According to r2SCAN, LaYB$_{12}$ in #225 has a reflectivity for light of wavelength 450 nm of 27 %, a reflectivity for light of wavelength 550 nm of 20 %, a reflectivity for light of wavelength 633 nm of 7 % and a reflectivity for light of wavelength 650 nm of 5 %.